| Formula | Case | Theory | Remark | Result |
|---|---|---|---|---|
| α-cristobalite SiO₂(101) with a single-silanol density of 4.9 nm⁻² | band of the Si-O stretch of O bonded to Hf and Si (mixed with the Hf-O stretch of O bonded to Hf and Si; one mode per cell) at the reacting site before the step Hf-O-H* + AlMe3 → Hf-O-AlMe2* + CH4 (earlier: HfCl4 binds at O-H and loses Cl as HCl, then H2O replaces the grafted group's Cl with OH, releasing HCl (three times)), 1.6 nm² supercell | r2SCAN+rVV10 | not checked against measurements | IR band intensity per simulation cell (electric field along the surface normal) 430 km/mol |
| clean Si(111)-2×2 with adatoms | band of the bend of SiH bonded to two Cl and Si (the lower in wavenumber of 2 such; one mode per cell) at the reacting site after the step SiH2Cl2(g) → SiHCl2* + H* (at an adatom and the nearest rest atom (bare Si and bare Si)), 1.5 nm² supercell | rev-vdW-DF2 | not checked against measurements; the product may have lower forms | IR band intensity per simulation cell (electric field along the surface normal) 100 km/mol |
| InGaZnO₄ (amorphous, surface OH: 6.9 nm⁻²) | band of the O-H stretch of weakly hydrogen-bonded OH bonded to two Zn (one mode per cell) at the reacting site before the step O-SiH3* + H2O → O-SiH2(OH)* + H2 (earlier: SiH3(NiPr2) binds at O-H and loses NiPr2 as HNiPr2), 1.2 nm² supercell | DFT-PBEsol | not checked against measurements; one small patch, and a learned potential made the glass; rough, from few k-points | sum of the two in-plane components of the infrared intensity per cell 380 km/mol |
| β-Si3N4(10-10) with 4.5 NH2 and 4.5 NH per nm² | band of the Si-N stretch of NH2 bonded to Si (3 modes per cell), 1.3 nm² cell | DFT-PBEsol | not checked against measurements; rough, from few k-points | sum of the two in-plane components of the infrared intensity per cell 41 km/mol |
| bare monoclinic HfO2(-111) | band of the skeletal bend at Si bonded to two C, N and O (mixed with the skeletal bend at Hf bonded to N and six O; the lower in wavenumber of 2 such; one mode per cell) at the reacting site after the step SiMe2(NMe2)2 → SiMe2(NMe2)* + NMe2*, 1.3 nm² cell | rev-vdW-DF2 | not checked against measurements; the product may have lower forms; less sure, as it couples to atoms that were held | IR band intensity per simulation cell (electric field along the surface normal) 0.1 km/mol |